First-principles data

At the GW (G₀W₀@PBE) level, Be2SeS [P-4m2] (1 + 1 superlattice) shows a theoretical band gap of 3.77 eV. According to LDA, Li2ZrN2 [P-3m1] (+1.6% biaxial strain in the (0001) plane) has a theoretical band gap of 1.81 eV. According to WC, Pb4SeS3 [Pm-3m] (remark: doubtful: the gap is so narrow that the bands may be crossed or inverted) has a theoretical band gap of 0.12 eV. According to r2SCAN, hexagonal Hf2CN [P-6m2] has a theoretical band gap of 0.00 eV. According to GLLB-SC, zinc-blende BN has a theoretical band gap of 6.62 eV. Measurements on it find a band gap of 6.4 eV (zincblende, 300 K, indirect). According to WC, layered RhLiO2 has a theoretical band gap of 1.38 eV. At the HSE03 level, trigonal Zn2SSe [P3m1] shows a theoretical band gap of 2.52 eV. According to PBE0@PBE, cubic Na3KF4 [Pm-3m] has a theoretical band gap of 8.59 eV. At the PBEsol level, tetragonal InAuSb [P4/nmm] shows a theoretical band gap of 0.00 eV. According to LDA, GaAs ([110] axis strained uniaxially by -2.4%) has a theoretical band gap of 0.36 eV. In the lab, unstrained GaAs (zincblende, F-43m) shows a band gap of 1.43 eV. According to LDA, Be [P63/mmc] (at 6 GPa) has a theoretical band gap of 0.00 eV. In the lab, Be (P63/mmc) at ambient pressure shows a band gap of 0 eV (a metal, no gap). At the revPBE level, cubic ZnLa [Pm-3m] (biaxial ε∥ = -1%, (110) plane) shows a theoretical band gap of 0.00 eV. In the lab, unstrained ZnLa (B2, Pm-3m) shows a band gap of 0 eV (a metal, no gap). According to PBEsol+D3(BJ), zinc-blende BP [F-43m] has a theoretical band gap of 1.08 eV. As measured, BP (F-43m) has a band gap of 2.0 eV (adamantine, 300 K). At the PW91 level, cubic NiK2F6 [Fm-3m] (lattice parameters set to K2SiF6 values) shows a theoretical band gap of 1.83 eV. At the PBE+D4 level, cubic BAs (biaxial ε∥ = +1%, (001) plane) shows a theoretical band gap of 1.02 eV. When unstrained BAs (cubic, F-43m) is measured, the band gap is 1.81 eV. At the SCAN level, tetragonal InScN2 [P4/mmm] (P = 12 GPa) shows a theoretical band gap of 1.05 eV.